Computed values

Q: What does r²SCAN give for Al7PdLa2 in P-4m2, tetragonal?
A: The nearest-neighbour Al–Al distance is 2.56 Å, the shortest Pd–Al distance is 2.56 Å and the shortest La–Al distance is 3.29 Å.

Task: estimate the r²SCAN result for HfTe in I41md, tetragonal.
Answer: shortest Hf–Te distance 2.89 Å

Task: estimate the r²SCAN+rVV10 result for C16H14CuIN2S3 in P-1, triclinic.
Answer: shortest H–C distance 1.08 Å, shortest N–C distance 1.34 Å, nearest-neighbour C–C distance 1.37 Å, shortest C–S distance 1.71 Å, shortest N–Cu distance 1.98 Å and shortest Cu–I distance 2.61 Å

Q: What does r²SCAN+U give for MoLi2OF5 in Cm, monoclinic?
A: The shortest Mo–O distance is 1.69 Å, the shortest Li–F distance is 1.94 Å and the shortest Mo–F distance is 1.97 Å.

Task: estimate the r²SCAN result for FeScGe in I4/mmm, tetragonal.
Answer: shortest Fe–Ge distance 2.56 Å and shortest Sc–Ge distance 2.74 Å

Task: estimate the r²SCAN result for InPt7As2 in I4/mmm, tetragonal.
Answer: shortest Pt–As distance 2.52 Å and shortest Pt–In distance 2.81 Å

Q: What does r²SCAN give for Y3Zn in P4/mmm?
A: The shortest Y–Zn distance is 3.08 Å and the nearest-neighbour Y–Y distance is 3.50 Å.

Q: What does r²SCAN give for SrMnAgP in P4/nmm?
A: The shortest Mn–P distance is 2.43 Å, the nearest-neighbour Ag–Ag distance is 2.79 Å and the shortest Sr–P distance is 3.18 Å.

Task: estimate the r²SCAN result for Mn3Ti5 in P4/mmm, tetragonal.
Answer: shortest Ti–Mn distance 2.53 Å

Task: estimate the r²SCAN result for BaRh2Sn in R-3m.
Answer: shortest Rh–Sn distance 2.67 Å and shortest Ba–Rh distance 3.15 Å

Q: What does r²SCAN give for LaOSe in Cmce?
A: The nearest-neighbour Se–Se distance is 2.39 Å and the shortest La–O distance is 2.41 Å.

Task: estimate the r²SCAN result for TiZnO3 in P-1, triclinic.
Answer: shortest Ti–O distance 1.76 Å and shortest Zn–O distance 1.91 Å

Task: estimate the r²SCAN+U result for FeAgK2F6 in R-3, rhombohedral.
Answer: shortest Fe–F distance 1.94 Å, shortest Ag–F distance 2.40 Å and shortest K–F distance 2.67 Å

Task: estimate the r²SCAN result for Ge14Si17P in Pm, monoclinic.
Answer: shortest Si–P distance 2.31 Å, nearest-neighbour Si–Si distance 2.35 Å and shortest Ge–Si distance 2.39 Å

Q: What does r²SCAN+rVV10 give for MnSrBaSe3 in Cmcm, orthorhombic?
A: The shortest Mn–Se distance is 2.49 Å, the shortest Sr–Se distance is 3.06 Å and the shortest Ba–Se distance is 3.33 Å.

Task: estimate the r²SCAN result for BaMgIn3 in I-4m2.
Answer: nearest-neighbour In–In distance 2.88 Å, shortest Mg–In distance 2.97 Å and shortest Ba–In distance 3.71 Å

Q: What does r²SCAN give for Sn6SrBa in P-6m2, hexagonal?
A: The nearest-neighbour Sn–Sn distance is 3.08 Å, the shortest Ba–Sn distance is 3.63 Å and the shortest Sr–Sn distance is 3.63 Å.

Task: estimate the r²SCAN result for Ir4Ru in I4/m, tetragonal.
Answer: nearest-neighbour Ir–Ir distance 2.69 Å and shortest Ru–Ir distance 2.70 Å

Q: What does r²SCAN+U give for MnCuTl2Cl6 in I4/m, tetragonal?
A: The shortest Cu–Cl distance is 2.31 Å, the shortest Mn–Cl distance is 2.43 Å and the shortest Tl–Cl distance is 3.33 Å.

Q: What does r²SCAN give for GaCu2La3 in Cmmm, orthorhombic?
A: The shortest La–Cu distance is 3.10 Å and the shortest La–Ga distance is 3.20 Å.

Task: estimate the r²SCAN result for EuZr4P6O24 in R-3, rhombohedral.
Answer: shortest P–O distance 1.52 Å, shortest Zr–O distance 2.03 Å and shortest Eu–O distance 2.60 Å

Task: estimate the r²SCAN+rVV10 result for Np2InTl3S6 in C2/m, monoclinic.
Answer: shortest In–S distance 2.66 Å, shortest Np–S distance 2.80 Å and shortest Tl–S distance 3.19 Å

Q: What does r²SCAN+U give for RuCu2EuSr2O8 in P4/mmm, tetragonal?
A: The shortest Cu–O distance is 1.93 Å, the shortest Ru–O distance is 1.93 Å, the shortest Eu–O distance is 2.44 Å and the shortest Sr–O distance is 2.74 Å.

Q: What does r²SCAN+U give for CaFeVP4O14 in P1, triclinic?
A: The shortest P–O distance is 1.49 Å, the shortest V–O distance is 1.92 Å, the shortest Fe–O distance is 1.95 Å and the shortest Ca–O distance is 2.33 Å.